Calculated properties

compound; symmetry; case; method; remark; result
Fe3Ir8; -; slab model of the (100) surface, ~8 Å thick ({510} of the parent cubic lattice), outermost Ir replaced by Co; HSEsol; -; magnetization M 1.17 Bohr magnetons per atom
Ag2Co3Cu3; Cm; -; PBEsol+DMFT; -; "largest screened d-shell local moment in the paramagnetic phase 1.605 μB; largest unscreened (instantaneous) d-shell local moment 1.829 μB"
Ag2Ga2InSn3; C222; -; r²SCAN; -; V/N 22.2 Å³ per atom
CaF6Ti(001) surface; Fm-3m; 12.3 Å thin film; HSE; -; theoretical direct band gap 6.767 eV
Ba2O6SnY; Fm-3m; C_O center, doped with 16.7% carbon; HISS; -; density of states within about 0.4 eV of the Fermi energy 0.254 states/eV per atom
Ni2Se4Zn; I41/amd; Ga_Zn center, 1-in-4 replacement; OFR2; doubtful: it includes the strain energy of another functional's geometry; substitution energy 0.01 eV
Ag2AlBaSe4; I222; -; r²SCAN; -; formation energy -1.01 eV atom⁻¹
C4Ta2Ti3(001) surface; C2/m; 19.6 Å thin film; SCAN+rVV10; -; density of states within about 0.2 eV of the Fermi energy 0.413 states/eV per atom
HfIr2Sc2; P-3m1; -; PET-OMAD-S (machine-learned potential); -; formation energy -0.84 eV atom⁻¹
CsI4; P21/c; -; r²SCAN; -; theoretical direct band gap 1.989 eV
Al12NiRu; Amm2; neutral Ni_i center, relative to the pure elements, supercell of 28 atoms; LDA; doubtful: it includes the strain energy of another functional's geometry; E_form -0.98 eV
Fe3Pd2Pt; Pmmm; -; PET-OMat-S (machine-learned potential); -; incompressibility 80 GPa
BaIrZr(100) surface; P4/nmm; 9.3 Å thin film; r²SCAN; -; work function 2.63 eV
Mn4AlC2As; P-6m2; -; MACE-MPA-0 (machine-learned potential); -; incompressibility 88 GPa
Ti4In; Immm; (010) surface, 3.9 Å film; HSE; doubtful: it includes the strain energy of another functional's geometry; surface energy per unit area 1.76 J/m2
wolframite InO4Ta; -; Re_Ta center, 1-in-4 replacement; LDA; -; "total magnetic moment per cell 2.002 μB; maximum local spin moment 1.393 μB"